[ωB97M-V without VV10//ωB97X-D3(BJ)] gaseous FeH(CO)2, name: dicarbonylhydridoiron (remark: a ground state's spin is unsure): net dipole moment = 2.63 D